DFT results

Task: estimate the LAK on r2SCAN geometries result for a Zn atom (bonded to 4 O at 1.93 to 1.98 Å) in a-InGaZnO₄ at a low density of 5.24 g/cm³ (defect-free, quenched sample 8) (remark: such values missed their lab check; a learned potential made the glass).
Answer: C_Q (e²qQ/h) of ⁶⁷Zn 22.5 MHz